[r2SCAN] rock salt BaO: volume = 21.3 Å³ per atom
[r2SCAN] Ga3Al2As5 (space group I-4m2), (100) surface, 4.0 Å thick layer: electron affinity = 3.61 eV
[r2SCAN] SrScSb (space group I4/mmm), Ti_Sc defect, substitution level 1/10: density of states within about 0.4 eV of the Fermi level = 0.657 states/eV per atom, spin polarisation near the Fermi level = 30.17 %, net spin moment of the cell = 9.477 μB
[HSE03] Cr23C6 (space group Fm-3m), Li_Cr defect (12-fold site), substitution level 1/23: density of states within about 0.4 eV of the Fermi level = 0.461 states/eV per atom
[mTASK] 2H-WTe2, Ru_W defect, substitution level 1/8: calculated widest gap near the Fermi level = 0.394 eV, calculated gap between filled and empty levels = 0.394 eV [expt.: WTe2 (1T'): band gap 0.06 eV (monolayer, film, epitaxial, approximate, spin-orbit gap, STS and ARPES)]
[r2SCAN] Ge3SSeTe (space group Cm): calculated smallest direct gap = 0.425 eV
[HSE06] InGa4NAs4 (space group Cm), neutral As-on-Ga antisite (site 4 of 4), 30-atom cell (remark: doubtful: the k-mesh, or the interpolation on it, may be too coarse): net spin moment of the cell = 0.000 μB, largest spin moment on one atom = 0.000 μB
[HSE06] AgAlS2 (space group P3m1), Mo_Ag defect, substitution level 1/9: lattice constant a = 3.515 Å, lattice constant c = 6.889 Å, mean distance from the doped site to its 4 nearest neighbours = 2.630 Å, change in volume per atom = 0.225 %
[SOGGA] Sc3VIr12 (space group Im-3m): formation energy = -0.55 eV per atom
[HSE06] Ti3MoIr (space group Cmcm) (remark: doubtful: it includes the strain energy of another functional's geometry): formation energy = -0.58 eV per atom
[HSE06] Nb6CN2 (space group P-31m), (10-10) surface, 9.2 Å thick layer: density of states within about 0.2 eV of the Fermi level = 0.489 states/eV per atom
[HSEsol] SrRuZnP (space group P4/nmm), neutral V_Ru defect, supercell of 32 atoms: density of states within about 0.4 eV of the Fermi level = 0.355 states/eV per atom